Computed values

Within DFT-LDA, rhombohedral Rb₂Li₂AsBr in R3m, rhombohedral is found to have an energy of formation of -0.85 eV/atom. Within DFT-LDA, tetragonal Mn₂Au₃Ni₃ in P-4m2, tetragonal is found to have a volume of 13.1 Å³/atom. In experiments on PbZr0.5Ti0.5O3 (alloy), the shear modulus is 30 GPa (ceramic, sample possibly porous). Within GGA-PBE, Pb2ZrTiO6 in P4mm is found to have a shear modulus (Hill average) of 33.64 GPa, a Young's modulus (Hill average) of 87.00 GPa, an energy relative to the R3m structure of -14.05 meV/atom, a Poisson's ratio (Hill average) of 0.293 and a longitudinal speed of sound in a polycrystal of 3.908 km/s. As measured, C (diamond, Fd-3m) has a bulk modulus of 444 GPa (295 K). Within MACE-MPA-0+D3(BJ) (machine-learned potential), body-centered tetragonal C is found to have a bulk modulus of 425 GPa.